PBE gives a neutral oxygen monovacancy (V_O) (site 6 of 6) in orthorhombic Hf3ZrO8 (Pmm2, orthorhombic) (24-site supercell) a maximum change in position of a host atom of 0.094 Å.

Experiment gives PbSe (Fm-3m) an electron affinity of 4.2 eV. SCAN predicts that the rock-salt lead(II) selenide (001) surface (15.5 Å thick) has an electron affinity (EA) of 3.79 eV.

r2SCAN predicts that substitutional indium on the germanium site (In_Ge) (next to 1 Ge and 3 Si) in monoclinic Ge2Si3 (C2/m, monoclinic) (site fraction 1/12) has a theoretical largest spacing between adjacent energy levels near the Fermi level of 0.560 eV and a theoretical HOMO-LUMO energy gap ΔE_HL of 0.000 eV.

LDA predicts that the monoclinic Sn2SeTe (100) surface (C2/m, monoclinic) (7.1 Å thick) has a γ_surf of 0.49 J/m^2.

revPBE+D3(BJ) gives the trigonal InAlN2 (11-20) surface (P3m1, trigonal) (5.0 Å thick) an electron affinity (EA) of 4.29 eV.

PBE predicts that substitutional arsenic on the silicon site (As_Si) (next to 3 Mo, 5 Si and 2 W) in monoclinic W2MoSi6 (C2/m, monoclinic) (site fraction 1/18) has a N(E) within ~0.4 eV of E_F of 0.171 states/eV per atom.

PBEsol gives Ag6ZnSn (Pmm2) a N(E) within ~0.4 eV of E_F of 0.290 states/eV per atom.

PET-MAD-S 1.6+D3(BJ) (machine-learned potential) gives a sheet of B4N3P (R-3m) (1 layer) a heat of formation of -0.79 eV atom⁻¹.

HSE06@PBE gives substitutional carbon on the nitrogen site (C_N) (site 1 of 2) in monoclinic AsPN2F4 (Cm, monoclinic) (site fraction 1/6) (remark: doubtful) a theoretical largest spacing between adjacent energy levels near the Fermi level of 2.459 eV.

PBE gives the rhombohedral lithium osmate (11-20) surface (R-3c, rhombohedral) (10.2 Å thick) a N(E) within ~0.2 eV of E_F of 0.446 states/eV per atom.

rev-vdW-DF2 predicts that a sheet of SnPtS4 (C2/m) (1 layer) has an electron effective mass of 0.51 m₀.

optB88-vdW predicts that the monoclinic In3GaAs2Sb2 (010) surface (Cm, monoclinic) (6.6 Å thick) has a theoretical band gap E_g of 0.39 eV.